Calculated properties

We ran r²SCAN on Fe9Ge3O16 in C2 and found that its density is 5.54 g/cm³, its cohesive energy is 5.12 eV/atom and its states at Fermi level is 0.081 per eV per atom.